DFT results

* Pd$_2$Pt$_9$Sb (space group P4/mmm, tetragonal): HSE electronic DOS in a window of about ±0.4 eV centered on the Fermi energy 0.838 states/eV per atom
* Nb$_2$Ge (space group I4/mcm, tetragonal), neutral N interstitial, 24-atom supercell: r²SCAN electronic DOS in a window of about ±0.4 eV centered on the Fermi energy 0.607 states/eV per atom
* Al$_3$Ru$_6$Nb$_2$Ti (space group C2/m, monoclinic): EV93 electronic DOS in a window of about ±0.4 eV centered on the Fermi energy 0.497 states/eV per atom
* PtIn5 (space group C2/m), Tl substituting for In (site 3 of 4), 1 in 20: MS-B86bl (remark: doubtful) electronic DOS in a window of about ±0.4 eV centered on the Fermi energy 0.245 states/eV per atom